Task: estimate the PBEsol result for a neutral O vacancy defect (next to 1 Hf and 2 Sn) in HfSn2GeO8 (Immm) (24-atom cell, chemical potentials of the pure elements).
Answer: defect formation energy 4.43 eV

Task: estimate the PET-OMat-S (machine-learned potential) result for neutral H in an interstitial position in Ba2TiO4 (barium orthotitanate) (I4/mmm) (35-atom cell, chemical potentials of the pure elements).
Answer: defect formation energy 2.32 eV

Task: estimate the optB88-vdW result for a neutral Si vacancy (site 2 of 5) in Sn3Si5 (R3m) (32-atom cell, Si-rich) (remark: doubtful: it includes the strain energy of another functional's geometry).
Answer: defect formation energy 1.40 eV

Task: estimate the PBE result for a neutral O vacancy defect (next to 1 Si) in ordered Zn2Sn0.5Si0.5O4 (I-4) (28-atom cell, chemical potentials of the pure elements) (remark: doubtful: it includes the strain energy of another functional's geometry).
Answer: defect formation energy 4.68 eV